First-principles data

Compound; Symmetry; Method; Result
triclinic C₁₅H₁₅FN₄O₄; P1̄, triclinic; r2SCAN+rVV10; "average volume of carbon atoms by Bader partitioning 8.5 Å3; average volume of hydrogen atoms by Bader partitioning 5.8 Å3; average volume of oxygen atoms by Bader partitioning 17.1 Å3; average volume of nitrogen atoms by Bader partitioning 12.0 Å3; average volume of fluorine atoms by Bader partitioning 15.9 Å3"
monoclinic TlSrTaS₄; P2₁/m, monoclinic; r2SCAN+rVV10; "average volume of thallium atoms by Bader partitioning 31.2 Å3; average volume of strontium atoms by Bader partitioning 19.2 Å3; average volume of tantalum atoms by Bader partitioning 14.1 Å3; average volume of sulfur atoms by Bader partitioning 33.0 Å3"
monoclinic LaMnSi₂; P2₁/m, monoclinic; r²SCAN; "average volume of lanthanum atoms by Bader partitioning 22.0 Å3; average volume of manganese atoms by Bader partitioning 14.2 Å3; average volume of silicon atoms by Bader partitioning 21.0 Å3"
SrPdSi3; I4mm; r²SCAN; "average volume of strontium atoms by Bader partitioning 17.3 Å3; average volume of palladium atoms by Bader partitioning 21.8 Å3; average volume of silicon atoms by Bader partitioning 18.0 Å3"
orthorhombic PtCu₃Au₂; Cmmm, orthorhombic; r²SCAN; "average volume of platinum atoms by Bader partitioning 17.5 Å3; average volume of copper atoms by Bader partitioning 10.6 Å3; average volume of gold atoms by Bader partitioning 17.7 Å3"
cubic Li₆O(AsO₄)Br; F4̄3m, cubic; r²SCAN; "average volume of lithium atoms by Bader partitioning 3.2 Å3; average volume of arsenic atoms by Bader partitioning 7.5 Å3; average volume of oxygen atoms by Bader partitioning 17.3 Å3; average volume of bromine atoms by Bader partitioning 36.5 Å3"
LaPd2Cu; R-3m; r²SCAN; "average volume of lanthanum atoms by Bader partitioning 21.8 Å3; average volume of palladium atoms by Bader partitioning 21.2 Å3; average volume of copper atoms by Bader partitioning 15.4 Å3"
Nb2W; Fmmm; r²SCAN; "average volume of niobium atoms by Bader partitioning 16.5 Å3; average volume of tungsten atoms by Bader partitioning 18.6 Å3"
tetragonal La₂CoIrN; P4/mmm, tetragonal; r²SCAN; "average volume of lanthanum atoms by Bader partitioning 20.2 Å3; average volume of cobalt atoms by Bader partitioning 15.2 Å3; average volume of iridium atoms by Bader partitioning 29.8 Å3; average volume of nitrogen atoms by Bader partitioning 11.7 Å3"
orthorhombic YAg₇Ga₅; Imm2, orthorhombic; r²SCAN; "average volume of yttrium atoms by Bader partitioning 16.8 Å3; average volume of silver atoms by Bader partitioning 18.9 Å3; average volume of gallium atoms by Bader partitioning 15.7 Å3"
monoclinic Hf₄Mn₃Co; P2/m, monoclinic; r²SCAN; "average volume of hafnium atoms by Bader partitioning 16.4 Å3; average volume of manganese atoms by Bader partitioning 18.0 Å3; average volume of cobalt atoms by Bader partitioning 18.7 Å3"
ScWReO8; P3m1; r2SCAN+rVV10; "average volume of scandium atoms by Bader partitioning 8.5 Å3; average volume of tungsten atoms by Bader partitioning 11.4 Å3; average volume of rhenium atoms by Bader partitioning 11.5 Å3; average volume of oxygen atoms by Bader partitioning 17.4 Å3"
CaYbZn4; Imm2; r²SCAN; "average volume of calcium atoms by Bader partitioning 14.3 Å3; average volume of ytterbium atoms by Bader partitioning 18.0 Å3; average volume of zinc atoms by Bader partitioning 22.1 Å3"
tetragonal K₅PdAuO₂; P4/mmm, tetragonal; r2SCAN+rVV10; "average volume of potassium atoms by Bader partitioning 23.2 Å3; average volume of palladium atoms by Bader partitioning 39.5 Å3; average volume of gold atoms by Bader partitioning 54.2 Å3; average volume of oxygen atoms by Bader partitioning 17.2 Å3"
monoclinic Li₃MnPtO₆; C2, monoclinic; r²SCAN; "average volume of lithium atoms by Bader partitioning 3.0 Å3; average volume of manganese atoms by Bader partitioning 6.5 Å3; average volume of platinum atoms by Bader partitioning 11.8 Å3; average volume of oxygen atoms by Bader partitioning 13.1 Å3"
triclinic Ge₇Si₂₅; P1, triclinic; r²SCAN; "average volume of germanium atoms by Bader partitioning 22.9 Å3; average volume of silicon atoms by Bader partitioning 20.0 Å3"
tetragonal SrRuIrB₂; I4̄m2, tetragonal; r²SCAN; "average volume of strontium atoms by Bader partitioning 19.2 Å3; average volume of ruthenium atoms by Bader partitioning 19.0 Å3; average volume of iridium atoms by Bader partitioning 21.6 Å3; average volume of boron atoms by Bader partitioning 11.9 Å3"
C7H9ClN4O2; P-1; r2SCAN+rVV10; "average volume of carbon atoms by Bader partitioning 7.9 Å3; average volume of hydrogen atoms by Bader partitioning 6.0 Å3; average volume of oxygen atoms by Bader partitioning 15.5 Å3; average volume of nitrogen atoms by Bader partitioning 11.8 Å3; average volume of chlorine atoms by Bader partitioning 27.2 Å3"
tetragonal MgPt₂Zn; P4/mmm, tetragonal; r²SCAN; "average volume of magnesium atoms by Bader partitioning 4.9 Å3; average volume of platinum atoms by Bader partitioning 21.3 Å3; average volume of zinc atoms by Bader partitioning 11.2 Å3"
triclinic Sr₂Bi₃V₃O₁₄; P1̄, triclinic; r²SCAN; "average volume of strontium atoms by Bader partitioning 17.1 Å3; average volume of bismuth atoms by Bader partitioning 19.1 Å3; average volume of vanadium atoms by Bader partitioning 7.5 Å3; average volume of oxygen atoms by Bader partitioning 15.5 Å3"
tetragonal Co₂ZnAl; P4/mmm, tetragonal; r²SCAN; "average volume of cobalt atoms by Bader partitioning 14.9 Å3; average volume of zinc atoms by Bader partitioning 11.2 Å3; average volume of aluminum atoms by Bader partitioning 5.1 Å3"
La2Ni4Ga3Ge; P-4m2; r²SCAN; "average volume of lanthanum atoms by Bader partitioning 20.9 Å3; average volume of nickel atoms by Bader partitioning 15.8 Å3; average volume of gallium atoms by Bader partitioning 16.5 Å3; average volume of germanium atoms by Bader partitioning 18.3 Å3"
tetragonal Ni₁₅SnSb₄; P4/mmm, tetragonal; r²SCAN; "average volume of nickel atoms by Bader partitioning 11.4 Å3; average volume of tin atoms by Bader partitioning 14.9 Å3; average volume of antimony atoms by Bader partitioning 16.2 Å3"
orthorhombic NiPd; Cmcm, orthorhombic; r²SCAN; average volume of palladium atoms by Bader partitioning 15.0 Å3